rev-vdW-DF2//r²SCAN+rVV10 gives the reaction Cl* + SiH3* → SiH3Cl (ligand's removal by a reducing agent's fragment; following SiH3Cl → SiH3* + Cl*; the grafted Si is bonded to three W of the surface) on clean (110) surface of W (cell cross-section 1.13 nm² parallel to the surface) (remark: not checked against measurements) a reaction energy to the separated products of 3.55 eV. r2SCAN predicts that an O atom (bonded to 3 In and 1 Ga; 2.75 Å from the defect) at interstitial H (charge -1; as H on metal; nearest metals In at 2.0 Å, In at 2.0 Å, Ga at 3.0 Å, Ga at 3.2 Å and In at 3.5 Å) in amorphous ternary oxide containing indium and gallium in a mole ratio of 2 to 1 (remark: not checked against measurements; a learned potential made the glass; usually not the lowest form at this charge; includes a lasting rearrangement of the glass; without the cell's charged background, about 0.2 eV higher per unit of positive charge; with the core hole its sign may differ) has an O 1s XPS binding energy shift (initial-state approximation) referenced to the mean of all O sites in the defect-free film of -0.23 eV and an initial-state O 1s core-level shift (CLS) from the same atom's binding energy in the pristine structure of -0.12 eV. ωB97M-V/SMD//B3LYP-D4 predicts that intermediate no. 3 in the aqueous reaction of the HF2⁻ anion that cleaves the Si-N bond of SiF3-NHSi(NH2)3, a silicon-nitride cluster model (3 further explicit waters, etchant at 1 mol/L, associative path; at this point: adduct) has a bond order (Wiberg) of the Si–N linkage to the departing fragment of 0.42, a charge of the central Si in Knizia's intrinsic atomic orbital scheme of 1.99 e and an intrinsic atomic orbital (IAO) charge of the departing nitrogen of -0.94 e. optB86b-vdW gives a two-layer heterojunction with WS2 above and polar α-In2Se3 below (√7×√7 on 2×2 cells, rotated by 19°, the polar layer strained to fit, the polar layer's dipole away from WS2, which lies on its sixfold side) (remark: not checked against measurements; sensitive to the choice of valence shells) an energy per unit area required to separate the layers of 18.60 meV/Å² and a van der Waals gap (distance between facing atomic planes) of 3.250 angstrom. RPBE//rev-vdW-DF2 predicts that the reaction HfH(NH)F* → Hf(NH)F* + H* on Hf/N-terminated HfN(100) (remark: this method puts whole depositions too far uphill) has a reaction energy with each species adsorbed separately of 0.56 eV. PBEsol on HSE06 geometries gives the Cu(i)–C(O) center in α-Al2O3 (charge 0, spin 1/2, about C1 symmetry, nucleus: Al with 5 O at 1.87 to 2.04 Å and 1 C at 1.97 Å, 3.55 Å from the atom with the most spin) a quadrupole coupling constant CQ(²⁷Al) of -12.7 MHz and a Voronoi atomic spin population ρ of 0.019 electrons. r2SCAN gives an O atom (bonded to 2 In and 2 Zn at 1.95 to 2.14 Å) in amorphous ternary oxide containing indium and zinc in a mole ratio of 2 to 1 (pristine, quenched model 8) (remark: such values missed their lab check; a learned potential made the glass) a ¹⁷O quadrupole coupling constant (C_Q) of 1.34 MHz and a ηQ of 0.62. ωB97M-V//r²SCAN+rVV10 gives the ligand transfer F* + BF2Cl → Cl* + BF3, which hands Cl to a top Hf atom (originally bonded to 6 F) on HfF4(100) (simulation cell with a 1.52 nm² cross-section parallel to the surface) (remark: not checked against measurements) a binding energy of the reactant on the surface before reaction (negative if bound) of -0.84 eV, a reaction energy from the separated reactants to the separated products of -0.42 eV, a reaction energy with products still adsorbed, relative to the separated reactants of -0.72 eV and a product desorption energy of 0.30 eV. rev-vdW-DF2 predicts that a single Zn adatom on θ-TaN(0001), with a full layer of NH in the places of the next N (remark: the same calculation in r2SCAN+rVV10 missed its lab check on metal adatoms; an idealized termination) has an Ead, free-atom reference (negative for exothermic adsorption) of -0.166 eV. r²SCAN-D4/SMD//B3LYP-D4 with no outer waters predicts that [V(H2O)6]³⁺(aq) + C3H2O4²⁻(aq) ⇌ [V(C3H2O4)(H2O)4]⁺(aq) + 2 H2O (ligand, in any protonation state: malonate) (remark: the same calculation in ωB97M-V/SMD missed its lab check; the method's mean absolute error on like measurements is 10.1 log units) has a log10 of the stability constant at 25 °C of 27.6. HSE06 predicts that a V_N–H complex near the Si(001)/Si2N2O interface (0.2 angstroms inside the silicon from interface 1) (remark: one site in one model; a metastable level; the passivant doesn't stay bonded at the defect; includes a wider rearrangement of the stack; its depth differs with its charge; this method missed its lab check) has a +2/+1 trap level above the silicon valence band edge of 0.15 eV. PBEsol ΔSCF on r²SCAN geometries predicts that an O atom (bonded to 2 Si at 1.62 Å with an angle of 126°; 3.4 Å from the defect's centre; 4.2 Å into the amorphous SiO2 from the electrode's outer plane) at interstitial F (1.7 Å into the amorphous SiO2 from the electrode's outer plane) in a stack of Mo(110)/a-SiO2/Mo(110) stack with 1.8 extra O atoms per nm² (remark: atoms' shifts narrowly missed their lab check; one small model of the interface; the stack has a lower, rebuilt form; the shift's zero is unsure by a few tenths of an eV) has an O 1s XPS peak shift toward higher binding energy relative to the mean line of defect-free a-SiO2 at 3–5.5 Å from the metal of 0.06 eV, an initial-state contribution to the O 1s core-level shift relative to the average line 3 to 5.5 Å from the metal in defect-free amorphous SiO2 of -0.34 eV and a total minus initial-state O 1s binding-energy shift, both referenced to the average 3–5.5 Å from the metal in amorphous SiO2 without the defect of 0.40 eV.